First-principles data

1. CaPb2Br5Cl in Cm: DFT-r2SCAN (remark: doubtful: it includes the strain energy of another functional's geometry) formation energy from the elements -1.64 eV/atom